Crystal  Space group  experiment  Method  Result
cubic MnTlCs<sub>2</sub>F<sub>6</sub>  #225  -  LDA  density of states within about 0.2 eV of the Fermi energy 0.377 states/eV per atom; spin polarisation in the vicinity of the Fermi level 100 %; maximum local spin moment 3.595 μ_B
tetragonal CoTa<sub>2</sub>  #140  -  AM05  density of states within about 0.2 eV of the Fermi energy 0.832 states/eV per atom
cubic NbZrPb<sub>2</sub>O<sub>6</sub>  #225  -  PBEsol  density of states within about 0.2 eV of the Fermi energy 0.373 states/eV per atom
cubic Fe<sub>4</sub>N  #215  Fe4N (γ', Pm-3m): ordered moment = 2.01 μB (for Fe, Fe(II) face-centre site, neutron or hyperfine field)  LDA  density of states within about 0.2 eV of the Fermi energy 1.252 states/eV per atom; spin polarisation in the vicinity of the Fermi level -48.60 %; maximum local spin moment 1.908 μ_B